Computed values

With ωB97M-V/SMD//B3LYP-D4 with no outer waters, we obtain for the aqueous [Zr(HPO₄)(OH)(H₂O)₄]⁺ ion (pentagonal bipyramidal, singlet, ligand bound by 2 phosphoryl O, protonated at phosphoryl O; ligand, in any protonation state: phosphate) an intrinsic atomic orbital charge on Zr of 1.74 e, an intrinsic atomic orbital charge on the HPO4 ligand of -1.26 e, an intrinsic atomic orbital charge on the hydroxide ligand of -0.32 e, a mean intrinsic atomic orbital charge per water ligand of 0.21 e and an intrinsic atomic orbital charge on the most positive H of 0.448 e.
With ωB97M-V/SMD//B3LYP-D4 with no outer waters, we obtain for the aqueous [Zr(C₆H₅O₇)(H₂O)₅]⁺ ion (square antiprismatic, singlet, ligand bound by 1 alcohol O and 2 carboxyl O, protonated at carboxyl O; ligand, in any protonation state: citrate) an intrinsic atomic orbital charge on Zr of 1.77 e, an intrinsic atomic orbital charge on the citrate ligand of -1.72 e, a mean intrinsic atomic orbital charge per water ligand of 0.19 e and an intrinsic atomic orbital charge on the most positive H of 0.443 e.